Calculated properties

According to LAK, a sheet of Sb2Ge3O9 has a conduction band minimum below the vacuum level of 1.82 eV.
According to DFT-LDA, a 2D sheet of aurous iodide (AuI) (remark: doubtful: it relaxed to a cell whose proportions differ from the given one's by over 8%) has a conduction band minimum below the vacuum level of 3.35 eV.
At the r2SCAN+rVV10 level, a 2D sheet of Mo3S5Te (remark: doubtful) shows a conduction band minimum below the vacuum level of 3.67 eV.
At the GGA-PBE level, a 2D sheet of tin(II) oxide (SnO) shows a conduction band minimum below the vacuum level of 2.36 eV.